[r2SCAN+rVV10] Ta2RuNiSi2 (R3m), (11-20) surface, 10.2 Å film: EA = 4.4 eV
[HSE06 hybrid DFT] ordered Hg₀.₅Zn₀.₅Se (I4̄2d), (110) face, 10.4 Å slab: EA = 4.3 eV
[GGA-PBEsol] ordered K₀.₅Li₀.₅Br (Cmcm), (010) face, 21.7 Å slab: EA = 2.6 eV
[HSE06 hybrid DFT] In4AlN3P2 (R3m), (11-20) surface, 7.3 Å film: EA = 4.2 eV
[r2SCAN meta-GGA] RbCaCl3 (R3c), (11-20) surface, 11.3 Å film: EA = 1.8 eV
[GGA-PBEsol] HgGeS (P3m1), (112̄0) face, 8.9 Å slab: EA = 4.4 eV
[r2SCAN meta-GGA] Tl₅LaTe₄ (C2/m), (010) face, 6.9 Å slab: EA = 3.5 eV
[SOGGA] CdGe₂O₅ (P1̄), (010) face, 9.9 Å slab: EA = 5.0 eV
[HISS] RhNaK₂F₆ (Fm3̄m), (110) face, 5.9 Å slab: EA = 1.8 eV
[HSEsol] In2GaAs3 (C2221), (110) surface, 5.7 Å film: EA = 3.9 eV
[TM] Ga4AlP3As2 (R3m), (11-20) surface, 7.8 Å film: EA = 4.1 eV
[HSE06 hybrid DFT] Cs₂HOCl, (010)-cut slab, around 9 Å in thickness, indices relative to the ordered structure's axes, outermost Cs exchanged for Tl: EA = 0.8 eV